Simulation summary

Calculations on AlInSe<sub>2</sub> in P4/mmm with DFT (r2SCAN) yield a mass density of 5.428 g cm⁻³, an average distance from each atom to its closest neighbor of 2.831 Å, an average distance d<sub>avg</sub> from In to the 6 nearest atoms of 2.841 Å and an average distance d<sub>avg</sub> from Al to the 6 nearest atoms of 2.841 Å.
With DFT (r2SCAN), we obtain for CdZn<sub>2</sub>STe<sub>2</sub> in Imm2 a cell parameter a of 4.234 Å, a length of lattice vector b of 4.293 Å, a cell length c of 18.07 Å, a mass density of 5.363 g cm⁻³, an average distance from each atom to its closest neighbor of 2.552 Å and an average distance d<sub>avg</sub> from S to the 4 nearest atoms of 2.499 Å.
With r²SCAN+D3(BJ)-ATM, we obtain for Zn2SnSiAs4 in I-4 a calculated band gap of 1.05 eV.
With DFT (r2SCAN), we obtain for CdGa<sub>2</sub>S<sub>3</sub>Se in P1 a lowest Γ-point phonon frequency excluding acoustic modes (imaginary reported as negative) of 73.91 cm⁻¹, an orientationally averaged electronic relative permittivity ε<sub>r</sub>,∞ of 5.646 and an orientationally averaged refractive index in the long-wavelength limit of 2.376.